| Compound | Case | Functional | Remark | In 3d BE shift vs. mean In BE of the defect-free film [eV] |
|---|---|---|---|---|
| amorphous InGaZnO4 with a low mass density of 4.75 g cm⁻³ | In atom (neighbours O at 2.01, 2.05, 2.09 and 2.10 Å; nearest metal In at 3.22 Å; 2.15 Å from the defect) at an O vacancy (charge +2; the missing O was bonded to 2 In and 1 Ga; nearest metals In at 2.1 Å, In at 2.3 Å, Ga at 2.7 Å, Ga at 3.3 Å and Ga at 3.9 Å) | LAK ΔSCF on r²SCAN geometries | not checked against measurements; a learned potential made the glass; without the cell's charged background, about 0.2 eV higher per unit of positive charge | 0.26 |